Calculated properties

## SiHCl3 adsorbed on Co/Si-terminated CoSi(100) precovered with 3.4 CO per nm², 1.17 nm² cell
RPBE//rev-vdW-DF2 results
remark: the same calculation in rev-vdW-DF2 missed its lab check on clean surfaces; an adsorbed state may be short-lived
adsorption energy, with more negative values meaning stronger binding: -0.28 eV

## cleavage of the Si–Si bond in the Si cluster model SiH2F-SiH3 by aqueous OH⁻, 3 additional explicit water molecules, 1 M etchant, associative pathway, not the lowest path found
PBE0-D3(BJ)/SMD//B3LYP-D4 results
remark: this method missed its lab check; rough, as a constrained structure stands in for a saddle
activation free energy at 25 °C (largest rise from the reactants or any earlier minimum): 32.5 kJ/mol

## monoclinic HfO2 (space group P21/c), Si on Hf's site next to Si on Hf's site, net spin 0 μB at charge 0 and 1 μB at charge -1
hybrid DFT (HSE06) results
remark: one charge is never the lowest (negative U); one vibration describes it poorly; from an extrapolated curve; such barriers missed their lab check, and real ones can be far lower
classical activation energy for electron capture at charge 0, from the CC diagram: 0.53 eV
Marcus barrier for electron capture in charge state 0: 0.28 eV

## Si(100)-(2×1), with one NH2 and one H on each dimer, and every NH2 on the same side of the row, S atom (in F4S, which has no bond to the surface; bonded to 4 F) of reacted SF6 (split into F4S (with no bond to the surface) and 2 × F (on Si)), coverage 0.85 per nm²
r2SCAN ΔSCF on r2SCAN+rVV10 geometries results
remark: not checked against measurements; other products may be lower
initial-state part of BE(S 2p3/2) − BE(2p3/2 of S bonded to 6 F in SF6 gas): -3.96 eV

## tetragonal strontium titanium trioxide, titanium-site platinum, overall spin moment 1 μB when the defect charge is +1, 0 μB when it is 0
HISS results
remark: depends on the cell's size; may include a distortion of the host itself; such values missed their lab check
vertical PL energy, conduction band electron captured by the defect at q = +1: 2.32 eV
vertical valence-band-to-defect transition energy, initial charge +1: 1.73 eV

## amorphous Ta2O5 with a surface OH concentration of 4.7 × 10¹⁴ cm⁻², etch step *Ta + *OH + HI(g) → *Ta-I + H2O(g) (HI turning OH into H2O), r(Ta–O) 1.86, 1.90, 1.93, 1.97, 2.16 and 2.17 Å in the initial state, 1.27 nm² cell
HSE06-D3(BJ)//r2SCAN+rVV10 results
remark: not checked against measurements; a higher saddle may lie on the way; one patch of a glass that a learned potential made; the saddle covers only a later part of the step; the surface is metastable, as it has a lower form
reaction barrier relative to the initial structure of the pathway: 0.43 eV
TS energy relative to isolated reactants: -0.53 eV

## polar orthorhombic (Pca21) Hf0.5Zr0.5O2 with Al on 12.5% of the cation sites and Mo on 6.25% of the cation sites, stress-free, one quasi-random Hf13Zr13Al4Mo2O64 cell
r2SCAN+rVV10 results
average Bader charge per Al atom: 2.59 e
average Bader charge per Hf atom: 2.73 e
average Bader charge per Zr atom: 2.69 e
average Bader charge per Mo atom: 2.84 e
average Bader charge per O atom: -1.35 e

## amorphous 1:3:6 indium-gallium-zinc oxide, Zn atom (with a share of the trapped electrons; neighbours O at 1.99, 2.05 and 2.11 Å; nearest metal Ga at 2.41 Å; 4.47 Å from the defect) at an O vacancy holding one H (charge -1; as H on metal; the missing O was bonded to 1 Ga and 3 Zn; nearest metals Ga at 1.8 Å, Zn at 2.0 Å, Zn at 2.0 Å, Zn at 2.6 Å and In at 3.3 Å)
LAK ΔSCF on r2SCAN geometries results
remark: not checked against measurements; a learned potential made the glass; it may ionize in a larger cell; metals trap two of the electrons, and in HSE06 such forms are almost never as stable as charge +1; without the cell's charged background, about 0.2 eV higher per unit of positive charge
zinc 2p core-level binding energy minus its mean value in the film without defects: -0.28 eV

## gaseous Ru(NMe2)2, name: bis(dimethylamido)ruthenium
binary-encounter-Bethe (BEB) theory on G0W0 levels//ωB97X-D3(BJ) results
remark: not checked against measurements
ionization rate constant K_iz for Maxwellian electrons at T_e = 2 eV: 2.1e-15 m³/s
ionization rate constant K_iz for Maxwellian electrons at T_e = 3 eV: 1.1e-14 m³/s
ionization rate constant K_iz for Maxwellian electrons at T_e = 5 eV: 5.1e-14 m³/s
ionization rate constant K_iz for Maxwellian electrons at T_e = 10 eV: 2.1e-13 m³/s

## aqueous oxidation of the SiF2-Si back bond at an edge site of an H-capped Si10 cluster modelling silicon (100), by H2O2 with NH3, 3 additional explicit water molecules, 1 M preassociated etchant, stepwise oxidation
PBE0-D3(BJ)/SMD//B3LYP-D4 results
remark: this method missed its lab check; the change with temperature is unreliable
log10 of the reaction rate per bond in 1/s from the Eyring equation at 80 °C with the preassociated etchant complex at 1 M: 5.4

## isolated neutral Ta–Hg atom pair, most stable electronic state found, E = 0 for the dissociated atoms
scalar-relativistic ωB97M-V results
remark: not checked against measurements
interaction energy at a separation of 0.45 Å: 7701.3 eV
interaction energy at a separation of 0.5 Å: 5398.6 eV
interaction energy at a separation of 0.6 Å: 2750.5 eV
interaction energy at a separation of 0.7 Å: 1517.8 eV
interaction energy at a separation of 0.8 Å: 875.8 eV
interaction energy at a separation of 0.9 Å: 522.7 eV

## amorphous In-Ga-Zn oxide (In:Ga:Zn = 2:1:3), In atom (with a share of the trapped electrons; neighbours O at 2.12, 2.37, 2.39, 2.40 and 2.50 Å; nearest metal Zn at 2.70 Å; 2.66 Å from the defect) at interstitial H (charge -1; as a hydroxyl; nearest metals Zn at 2.5 Å, Zn at 2.5 Å, In at 2.7 Å, Ga at 2.7 Å and Zn at 3.2 Å)
DFT (r2SCAN) results
remark: a learned potential made the glass; it may ionize in a larger cell; metals trap two of the electrons, and in HSE06 such forms are almost never as stable as charge +1
defect-induced increase in the s-electron population of the atom's sphere: 0.15

## amorphous 4:1:1 indium-gallium-zinc oxide, O atom (bonded to 4 In; 2.98 Å from the defect) at an O vacancy (charge 0; the missing O was bonded to 4 In; nearest metals In at 1.8 Å, In at 2.0 Å, In at 2.4 Å, In at 2.7 Å and In at 3.6 Å)
LAK on r2SCAN geometries results
remark: such values missed their lab check; a learned potential made the glass; it may ionize in a larger cell
oxygen-17 quadrupolar coupling C_Q: -1.76 MHz

## the reaction SiHCl3* → SiCl3* + H* on Si-terminated NiSi2(111) precovered with 8.7 Cl per nm², 1.15 nm² cell
rev-vdW-DF2 results
remark: this method missed its lab check on clean surfaces' barriers; the barrier may be too high, as the path starts above the reactants' lowest state; the surface itself rearranges; the layer rearranges into a higher form than its reference, and a lower one may exist; it binds differently on the clean surface
coverage-induced shift of the transition-state energy from its clean-surface value, both relative to the gas phase: 2.18 eV

## MgZn3Se4 (space group P-43m), interstitial As, an ordered alloy
DFT (r2SCAN) results
remark: the spin is unsure; a lower state may be missing
number of unpaired electrons per defect of charge +1: 0.0
number of unpaired electrons per defect of charge 0: 1
number of unpaired electrons per defect of charge -1: 0.0
m_loc(As), q = 0, PAW-sphere projection: 0.30 Bohr magnetons

## gas-phase dissociative ionization e⁻ + MnCp(C2Me2)(CO) → Mn(C2Me2)(CO) + Cp⁺ + 2 e⁻, C2Me2: 2-butyne
ωB97M-V//ωB97X-D3(BJ) results
remark: not checked against measurements; a ground state's spin is unsure; spin-contaminated
thermochemical threshold at 0 K: 11.65 eV